We ran DFT (PBEsol) on the (10-10) surface of Ti2Ga (P63/mmc) (3.9 Å film) and found that its specific surface energy is 2.30 J/m^2.
When the (100) surface of VWN2 (Imm2) (7.1 Å film) is calculated with MACE-MPA-0 (machine-learned potential), the specific surface energy is 2.04 J/m^2.
We ran DFT (PBE) on the (100) surface of Ge2Sb2Te5 (P-1) (10.2 Å film) (remark: doubtful: it includes the strain energy of another functional's geometry) and found that its specific surface energy is 0.11 J/m^2.
When a (001)-oriented Pt3Au surface (C2/c) (t_film = 4.6 Å) is calculated with EAM (force field), the specific surface energy is 1.05 J/m^2.
We ran r2SCAN+SOC on a (0001)-oriented SnAl2 surface (P6_222) (t_film = 13.0 Å) (remark: doubtful: it includes the strain energy of another functional's geometry) and found that its specific surface energy is 0.42 J/m^2.
We ran DFT (PBEsol) on a (100)-oriented SnGeO4 surface (P-42_1m) (t_film = 4.6 Å) and found that its specific surface energy is 0.88 J/m^2.
We ran r2SCAN+SOC on a (111)-oriented NaTh3 surface (Pm-3m) (t_film = 14.3 Å) and found that its specific surface energy is 0.88 J/m^2.
When a (110)-oriented TiNbC2 surface (P4/mmm) (t_film = 4.4 Å) is calculated with DFT (r2SCAN), the specific surface energy is 1.80 J/m^2.
We ran SevenNet-l3i5+D3(BJ) (machine-learned potential) on a (100)-oriented Cs2CuNbSe4 surface (Fddd) (t_film = 4.3 Å) and found that its specific surface energy is 0.77 J/m^2.
We ran MACE-MPA-0 (machine-learned potential) on a (010)-oriented InGaAl2P4 surface (Cm) (t_film = 3.9 Å) and found that its specific surface energy is 0.63 J/m^2.
We ran RPBE on the (010) surface of Pb5S4Se (C2/m) (8.6 Å film) (remark: doubtful: it includes the strain energy of another functional's geometry) and found that its specific surface energy is 0.13 J/m^2.
When the (101) surface of MnSn2 (I4/mcm) (8.2 Å film) is calculated with DFT (PBEsol), the specific surface energy is 0.98 J/m^2.